First-principles data

Crystal, Symmetry, System, Functional, Remark, Result
Ca3Ti2O7, Cmc21, -, r2SCAN, -, depth of the electron polaron state below the conduction band minimum 0.73 eV; stabilization energy due to electron self-trapping 0.05 eV; energy gain from electron self-localization on a metal or metalloid atom 0.05 eV
IrNiZr, No. 74, slab: large, RPBE, -, DFT (RPBE) adsorption energy for H* -0.933 eV
LaScSe3, No. 62, -, HSE06+D3, -, calculated energy band gap 0.6 eV
Co3IrSc2, No. 194, (10-12) facet, r2SCAN, -, E_surf 2.1 J/m2
AlCNSi, No. 156, -, HSE06, -, calculated Eg^dir 1.50 eV; ρ 3.18 g cm⁻³; energy above the lowest-energy combination of other phases 503 meV atom⁻¹
O19Sr7W4, No. 12, -, r2SCAN, -, ΔHf -3.0 eV/atom
CsCu5S3, No. 51, temperature: 300, Boltzmann equation in r2SCAN+rVV10, -, "mean ratio of phonon line width to phonon frequency at 300 K (DFT-BTE, r2SCAN) 9.84 %"
LaO4ScSr, No. 36, (001) facet, r2SCAN, may be polar, E_surf 2.5 J/m2
N5Zr8, No. 115, -, PBEsol, -, calculated energy band gap 0.0 eV
half-Heusler NiSnZr, -, -, "the study of doping limits (r2SCAN, against HSE06's band edges)", -, n-type dopability limit below the conduction-band minimum (CBM) -1.02 eV; VBM-referenced Fermi energy at the hole-doping limit -0.47 eV
Al3Mn, No. 139, -, r2SCAN, -, √⟨v_F²⟩ 4.72 10⁵ m/s; plasma frequency along the a axis 4.26 eV; plasma energy along the b direction 4.26 eV; plasma frequency ωp along c 3.40 eV
Hg15Cd16CoO16Se16, P1, -, r2SCAN, -, bulk modulus B 62 GPa
Ag2GeSSe2, No. 36, -, HSE06+D3, -, ΔHf -0.2 eV/atom
Al2C2NTi5, No. 166, (01-15) facet, r2SCAN, -, E_surf 2.2 J/m2
TeV3, No. 223, -, r2SCAN, -, atomic volume 15 A^3/atom
Co9Si2Sm, No. 141, (100) facet, r2SCAN, -, r²SCAN ΔE_ads(O) -1.22 eV; r²SCAN ΔE_ads(C) 1.15 eV; r2SCAN-calculated ΔΔE_ads(C − O) 2.375 eV